r2SCAN+rVV10 predicts that indium monosulfide in P63/mmc has an electron density-of-states effective mass of 0.18 m_e, an effective density of states for electrons at T = 300 K of 1.9e+18 cm^-3, an energy difference between the first and second conduction bands of 0.80 eV, an effective hole mass of 0.42 m_e, a DOS effective mass m*_DOS (holes) of 0.85 m_e and a hole effective density of states (Nv) at 300 K of 2e+19 cm^-3. r2SCAN meta-GGA predicts that ErZn5 in P63/mmc has a NN Zn–Zn separation of 2.45 Å and a nearest-neighbour Er–Zn distance of 3.02 Å. r2SCAN meta-GGA predicts that Ga5PdBa2 in Cmcm has an unscreened plasma energy of the conduction electrons of 2.86 eV, a minimum Drude plasma frequency over polarization directions of 1.73 eV, a position of the lowest plasmon resonance of 11.33 eV, a plasmonic figure of merit −ε′/ε″ at 633 nm of 0.05, a percentage of solar radiation absorbed by an opaque slab of 40 % and a fraction of daylight transmitted by a 10-nm-thick film of 24 %. r2SCAN meta-GGA gives La4Au2In5 in P2/m a per-atom electron population of the occupied In(5s) states of 1.2, a centroid of the occupied In 5s PDOS (E_F = 0) of -5.29 eV, a per-atom electron population of the occupied In(5p) states of 2.0 and a centroid of the occupied In 5p PDOS (E_F = 0) of -1.98 eV. r2SCAN+U predicts that PtNiO4 in Cmmm has a Pugh's ratio B/G of 2.48, a longitudinal speed of sound of 5.76 km/s, a transverse sound velocity of 2.95 km/s, a mean acoustic wave velocity of 3.30 km/s, a Debye temperature of 450 K and a lower limit of lattice thermal conductivity of 1.4 W m-1 K-1. r2SCAN meta-GGA gives Ag2ZrP2O8 in P-3 a formation enthalpy of -2.23 eV/atom. r2SCAN + spin-orbit coupling gives LiAg2NbSe4 in P-42m a SOC-corrected r2SCAN band gap of 1.35 eV. r2SCAN+U predicts that RuFeSr3O7 in I4mm has a magnetic moment of 0.00 μB per atom. r2SCAN meta-GGA predicts that Ru2NbY2 in Immm has a mean Bader charge on yttrium atoms of 1.57 e, a mean Bader charge on niobium atoms of 0.31 e and a mean Bader charge on ruthenium atoms of -1.72 e. r2SCAN+U gives RbCaNpCl6 in P-31c a Ca quadrupolar coupling constant C_Q (absolute value) of 0.429 MHz, a maximum calcium nuclear quadrupole resonance (NQR) frequency of 0.092 MHz, an EFG tensor eigenvalue V_zz for Cl of -2.80 ×10²¹ V/m², an EFG asymmetry parameter η at the Cl site of 0.61, a Cl quadrupolar coupling constant C_Q (absolute value) of 5.53 MHz and a maximum chlorine nuclear quadrupole resonance (NQR) frequency of 2.93 MHz. r2SCAN+rVV10 gives C16H14Cr2O4Se in C2/c a per-atom electron population of the occupied O(2p) states of 4.4, a DOS-weighted average of E − E_VBM over occupied O 2p states of -6.48 eV, a per-atom electron population of the occupied Se(4p) states of 4.1 and a DOS-weighted average of E − E_VBM over occupied Se 4p states of -2.95 eV. r2SCAN+U gives ordered Mg0.5Cd0.5NpO4 in Cmmm a magnetic moment of 0.00 μB per atom. r2SCAN+rVV10 gives BaTlCs2Br5 in Cmc21 a mean Bader charge on cesium atoms of 0.85 e, a mean Bader charge on thallium atoms of 0.64 e, a mean Bader charge on barium atoms of 1.55 e and a mean Bader charge on bromine atoms of -0.78 e. HSE06 hybrid DFT predicts that ordered In2.5Ga0.5S4 in I-4 has a theoretical E_gap with SO coupling of 0.00 eV. r2SCAN+rVV10 gives LaCsTeCl2 in Cmcm a formation enthalpy of -2.28 eV/atom. r2SCAN+rVV10 predicts that NaCmPo2 in R-3m has a formation enthalpy of -1.20 eV/atom. r2SCAN meta-GGA gives AlMn6Ge in P4/mmm a nearest-neighbour Mn–Al distance of 2.67 Å, a NN Mn–Mn separation of 2.67 Å and a nearest-neighbour Mn–Ge distance of 2.68 Å. r2SCAN meta-GGA predicts that ordered RuSb1.5P0.5 in Pm has a r2SCAN E_g w/o SOC of 0.05 eV. r2SCAN meta-GGA predicts that SnInPt5 in P4/mmm has a per-atom electron population of the occupied Pt(5d) states of 9.0, a centroid of the occupied Pt 5d PDOS (E_F = 0) of -2.96 eV, a per-atom electron population of the occupied In(5s) states of 1.1, a centroid of the occupied In 5s PDOS (E_F = 0) of -6.65 eV, a per-atom electron population of the occupied In(5p) states of 2.1 and a centroid of the occupied In 5p PDOS (E_F = 0) of -4.66 eV. r2SCAN+rVV10 gives GdK3P2S8 in P21 a distance to the convex hull of 0.0 meV atom⁻¹, a cohesive energy of 4.01 eV/atom and a density ρ of 2.81 g cm⁻³. r2SCAN meta-GGA predicts that OsHo2B6 in Pbam has a spectral reflectance R(λ) at 450 nm of 44 %, a spectral reflectance R(λ) at 550 nm of 44 %, a spectral reflectance R(λ) at 633 nm of 44 % and a spectral reflectance R(λ) at 650 nm of 44 %. r2SCAN meta-GGA gives In2Ag3Sr in P63/mmc a mean Bader charge on strontium atoms of 1.41 e, a mean Bader charge on silver atoms of -0.46 e and a mean Bader charge on indium atoms of -0.02 e. r2SCAN meta-GGA predicts that BiSc4S2 in Cmcm has a single-crystal elastic constant C11 of 156 GPa, a single-crystal elastic constant C12 of 62.5 GPa, a single-crystal elastic constant C13 of 51.7 GPa, a single-crystal elastic constant C22 of 118 GPa, a single-crystal elastic constant C23 of 73.7 GPa and a single-crystal elastic constant C33 of 140 GPa. r2SCAN + spin-orbit coupling gives Al2FeZr3Hf3 in P-62m a MCA constant of -0.45 MJ/m³ and a magneto-crystalline anisotropy energy E_MCA of -0.50 meV per magnetic atom.